DFT results

compound, space group, case, functional, calculated band gap [eV]
Pd8ZnIn2, -, "film with its surfaces parallel to the (110) planes, around 12 Å in thickness, indices relative to the ordered structure's axes, outermost In exchanged for Tl", HISS, 0.00
LaPtGa3, I4mm, -, BEEF-vdW, 0.00
monoclinic NbWS2Te2, Cm, "2D slab, 2 monolayers", HSEsol, 0.00
orthorhombic Y2PdPtAs2, Pmc2_1, -, HSE, 0.00
tetragonal SrAuZn3, I4mm, "(100)-oriented surface, 8.5 Å thin film", HISS, 0.00
tetragonal Ru3PtGeSi3, P4mm, "(110)-oriented surface, 4.2 Å thin film", PBEsol+DMFT, 0.00
LaNiO6I, P312, "(11-20) surface, 5.2 Å film", HSE12s, 2.56
monoclinic BaAgAl2, C2/m, -, HSE, 0.00